Calculations on ordered K₀.₅Li₀.₅Ta₀.₅Nb₀.₅O₃ in #146 with r2SCAN meta-GGA yield a volume of 12 Å³ per atom.
Calculations on a sheet of SnGeBi4Te8 in C2/m (2 layers) with vdW-DF-cx yield a calculated smallest direct gap of 0.655 eV.
With RPBE+D3, we obtain for Bi2InSbTe6 in Pm a calculated band gap of 0.3 eV.
Calculations on a Cd-on-Ga substitution in GaBP₂ in #160 (1 out of 7) with r2SCAN+D3(BJ) yield a lattice constant a of 3.497 Å, a lattice constant c of 17.86 Å, a mean distance from the doped site to its 4 nearest neighbours of 2.400 Å and a change in volume per atom of 0.897 %.